revPBE predicts that Ga5PAs3Sb [Cm] has a mean electron mass of 0.04 m_e.
PBE+D3 predicts that tetragonal Bi2Sr2MgCu2O8 [I4/mmm] (under 6 GPa) (remark: doubtful) has a density of states within about 0.4 eV of the Fermi level of 0.158 states/eV per atom.
PBE gives TiNb3Ni12 [Pmm2] a largest spin moment on one atom of 0.000 μB.
PET-OMat-S (machine-learned potential) gives RuCo7 [Cmm2] an energy of formation of 0.07 eV/atom.
r2SCAN gives tetragonal Ni3Ag3Sn2 [P-4m2] a volume of 15.4 Å³/atom.
GFN1-xTB (tight binding) predicts that orthorhombic Mo3ReS8 [Pmm2] (uniaxial strain ε = +1% along [001]) (remark: doubtful: it relaxed to a cell whose proportions differ from the given one's by over 8%) has a computed band gap of 0.00 eV.
PBE+U gives trigonal CsCuVO4 [P31c] a largest spin moment on one atom of 0.580 μB.
MACE-MPA-0 (machine-learned potential) gives TaWS3Te [P3m1] (remark: doubtful: it includes the strain energy of another functional's geometry) an energy of formation of -0.73 eV/atom.